DFT results

SbAsTeSe2 in R3m by r²SCAN+rVV10 -> crystallographic density D_x 5.97 g cm⁻³, energy above the lowest-energy combination of other phases 6 meV atom⁻¹, E_coh 2.92 eV per atom
trirutile cobalt(II) antimonate by r²SCAN+U -> crystallographic density D_x 6.50 g cm⁻³, energy above the lowest-energy combination of other phases -136 meV atom⁻¹
TaNi2 in I4/mmm by r²SCAN -> crystallographic density D_x 12.80 g cm⁻³, energy above the lowest-energy combination of other phases 4 meV atom⁻¹, E_coh 6.07 eV per atom, D(E_F) 0.39 per eV per atom
LiSi2N3 in Cmc21 by r²SCAN -> crystallographic density D_x 3.00 g cm⁻³, energy above the lowest-energy combination of other phases -108 meV atom⁻¹, E_coh 5.54 eV per atom
cotunnite-type strontium dihydride in Pnma by optB86b-vdW -> crystallographic density D_x 3.40 g cm⁻³, energy above the lowest-energy combination of other phases -552 meV atom⁻¹; vs experiment: density = 3.269 g/cm³ (orthorhombic)
intermetallic Mg2PdIn2 in I4/mmm by r²SCAN -> crystallographic density D_x 6.19 g cm⁻³, energy above the lowest-energy combination of other phases 58 meV atom⁻¹, E_coh 2.80 eV per atom, D(E_F) 0.42 per eV per atom
Nb2C (niobium hemicarbide) in P-3m1 by r²SCAN+D4 -> crystallographic density D_x 7.79 g cm⁻³, energy above the lowest-energy combination of other phases 12 meV atom⁻¹, D(E_F) 0.28 per eV per atom; vs experiment: density = 7.85 g/cm³ (Mo2C type, x-ray)
intermetallic HfTi2Al5 in I4/mmm by r²SCAN -> crystallographic density D_x 5.18 g cm⁻³, energy above the lowest-energy combination of other phases 16 meV atom⁻¹, E_coh 4.69 eV per atom, D(E_F) 0.53 per eV per atom
gold silicide (Au3Si) in R-3m, without spin polarization by r²SCAN -> crystallographic density D_x 11.58 g cm⁻³, E_coh 3.63 eV per atom, D(E_F) 0.346 per eV per atom
magnesium mercury selenide (Mg4HgSe5) in R3m by r²SCAN -> crystallographic density D_x 4.27 g cm⁻³, energy above the lowest-energy combination of other phases 12 meV atom⁻¹, E_coh 3.21 eV per atom
La2Ti2O7 (lanthanum dititanate) in C2/m by r²SCAN -> crystallographic density D_x 4.44 g cm⁻³, energy above the lowest-energy combination of other phases 88 meV atom⁻¹, E_coh 6.93 eV per atom; vs experiment: La2Ti2O7 (P21): density = 5.6 g/cm³
Li2BaSnTe4 in I-42m by r²SCAN+rVV10 -> crystallographic density D_x 4.88 g cm⁻³, energy above the lowest-energy combination of other phases 2 meV atom⁻¹, E_coh 3.43 eV per atom
zirconium tantalum carbide (ZrTa3C4) in I4/mmm by r²SCAN -> crystallographic density D_x 12.28 g cm⁻³, energy above the lowest-energy combination of other phases 15 meV atom⁻¹, D(E_F) 0.29 per eV per atom
Sc3CuGe3 in C2/m by r²SCAN -> crystallographic density D_x 5.52 g cm⁻³, energy above the lowest-energy combination of other phases 32 meV atom⁻¹, E_coh 4.73 eV per atom, D(E_F) 0.46 per eV per atom
CsTe2O6 in R-3m by r²SCAN -> crystallographic density D_x 5.69 g cm⁻³, energy above the lowest-energy combination of other phases -99 meV atom⁻¹, E_coh 3.77 eV per atom
BaTa2O6 in P-31m by r²SCAN -> crystallographic density D_x 7.02 g cm⁻³, energy above the lowest-energy combination of other phases 17 meV atom⁻¹, E_coh 7.15 eV per atom; vs experiment: BaTa2O6 (hexagonal, P6/mmm): density = 7.65 g/cm³ (experimental density)